First-principles data

formula, symmetry, system, theory, remark, result
tetragonal Ba2 Cu1 O7 Si2, "P-42₁m, #113", "Cl incorporated on the O sublattice (site 1 of 3), 1 in 28", DFT-HSE06, -, computed gap between filled and empty levels 0.084 eV; net spin moment of the cell 3 μB; largest spin moment on one atom 0.772 μB
cubic intermetallic Pt₂Al, "Fm-3m, #225", "Cu incorporated on the Pt sublattice, 1 in 16", DFT-r2SCAN, -, density of states within about 0.4 eV of the Fermi level 0.248 states/eV per atom
cubic Ba1 Ni1 O6 Sr1 U1, "F-43m, #216", -, PET-OMat-S (machine-learned potential), -, shear modulus (Hill average) 51.19 GPa; Young's modulus (Hill average) 133.6 GPa; highest zone-centre vibration of the computed cell 736.0 cm⁻¹; Poisson's ratio (Hill average) 0.305; longitudinal speed of sound in a polycrystal 5.092 km/s; transverse speed of sound in a polycrystal 2.696 km/s
orthorhombic mercury zinc telluride HgZn₂Te₃, "Imm2, #44", -, DFT-PBEsol, -, bulk modulus 47 GPa
(10-11) rhombohedral intermetallic Co₄Cu surface, "R-3m, #166", 8.5 Å film, DFT-r2SCAN, -, density of states within about 0.2 eV of the Fermi level 0.664 states/eV per atom; spin polarisation near the Fermi level -59.28 %; largest spin moment on one atom 2.010 μB
monoclinic rubidium lithium molybdenum oxide RbLiMoO₄, "Cc, #9", "Na incorporated on the Li sublattice, 1 in 4", DFT-HSE06, -, computed widest gap near the Fermi level 6.260 eV; computed gap between filled and empty levels 6.260 eV
monoclinic intermetallic PtAgCu₂Al₆, "Cm, #8", -, rev-vdW-DF2, -, density of states within about 0.4 eV of the Fermi level 0.267 states/eV per atom
HfTaC2, R-3m, "Ti substituting for Ta, 1 in 7", DFT-PBEsol, -, density of states within about 0.4 eV of the Fermi level 0.265 states/eV per atom
orthorhombic intermetallic Fe₃Pt₄In, "Pmmm, #47", -, OFR2, -, computed band gap 0.00 eV
hexagonal yttrium indium oxide Y₃InO, "P6₃/mmc, #194", "S incorporated on the O sublattice, 1 in 6", r²SCAN+D3(BJ)-ATM, -, density of states within about 0.4 eV of the Fermi level 0.794 states/eV per atom
triclinic Ca1 S4 Sb2, "P1, #1", "neutral Ca-on-Sb antisite (site 2 of 4), 28-atom cell", DFT (LDA), -, computed widest gap near the Fermi level 1.157 eV; computed gap between filled and empty levels 0.000 eV
tetragonal mercury zinc selenide Hg₃ZnSe₄, "I-42m, #121", "Tl incorporated on the Hg sublattice (site 2 of 2), 1 in 12", DFT-PBEsol, -, substitution energy 0.38 eV
cubic Al4 P1 Sb3, "P-43m, #215", "neutral native Al interstitial, 32-atom cell", DFT-PBEsol, "doubtful: the moment doesn't fit the electron count, so bands are partly filled on this k-mesh", net spin moment of the cell 0.507 μB; largest spin moment on one atom 0.006 μB
Ca3Ag7Zn2, R-3m, -, MACE-MPA-0 (machine-learned potential), -, volume 21.6 Å³/atom
(001) orthorhombic potassium indium sulfide KInS surface, "Cmcm, #63", 6.0 Å film, DFT (LDA), -, ionization energy 4.10 eV
(110) L21 GdCu₂In surface, -, 4.6 Å film, PBEsol+SOC, -, computed band gap 0.00 eV
rhombohedral intermetallic Ba₄Zn₂In, "R-3m, #166", -, DFT-r2SCAN, -, density of states within about 0.2 eV of the Fermi level 0.851 states/eV per atom
W2VMoS2Te5Se, P1, -, PBEsol+DMFT, -, largest lasting moment of a d shell in the paramagnet 0.295 μB; largest instantaneous moment of a d shell 1.882 μB; mass enhancement of the quasiparticles 1.119
Ti3Fe2Al, P4/mmm, "neutral Fe-on-Ti antisite (13-fold site), 24-atom cell", mBEEF, -, density of states within about 0.4 eV of the Fermi level 0.632 states/eV per atom; spin polarisation near the Fermi level 12.88 %; net spin moment of the cell 6.607 μB; largest spin moment on one atom 2.786 μB
rhombohedral Ga1 In3 P2 Sb2, "R3m, #160", "neutral Ga-on-In antisite (next to 4 P), 32-atom cell", DFT-HSE06, -, density of states within about 0.4 eV of the Fermi level 0.027 states/eV per atom
(010) orthorhombic As1 In5 P1 Sb3 surface, "Imm2, #44", 4.5 Å film, DFT-PBEsol, -, electron affinity 4.03 eV
K4HgP2, R-3m, "(11-20) surface, 14.0 Å film", PET-OMat-S (machine-learned potential), -, surface energy 0.26 J/m2
(101) tetragonal thallium tungsten bromide Tl₂WBr₆ surface, "I4/m, #87", 11.7 Å film, DFT-PBEsol, -, surface energy 0.07 J/m2
(100) tetragonal calcium magnesium phosphide CaMgP surface, "I4/mmm, #139", 8.2 Å film, DFT-PBEsol, -, surface energy 0.98 J/m2